Calculated properties

silanol-terminated alpha-quartz SiO2 (0001) surface, 9.7 OH nm⁻², all geminal, etch step (*O)2Si(OH)2 + HF(g) → (*O)2SiF(OH) + H2O(g) (HF replacing OH, with a neighbouring group of the surface as the proton's relay), 1.44 nm² cell; transition-state theory on rev-vdW-DF2//r2SCAN+rVV10 (remark: r2SCAN+rVV10 missed its lab check on barriers; a lower path may exist); log10 of the rate of crossing the barrier in s⁻¹ (from the gas at 1 Torr, per free site, 25 °C): -9.8; log10 of the rate of crossing the barrier in s⁻¹ (from the gas at 1 Torr, per free site, 250 °C): -4.8; log10 of the rate of crossing the barrier in s⁻¹ (from the gas at 1 Torr, per free site, 600 °C): -2.1; log10 of the rate constant of crossing the barrier in s⁻¹ (from the adsorbed state, 25 °C): -8.2; log10 of the rate constant of crossing the barrier in s⁻¹ (from the adsorbed state, 250 °C): 0.5; log10 of the rate constant of crossing the barrier in s⁻¹ (from the adsorbed state, 600 °C): 5.0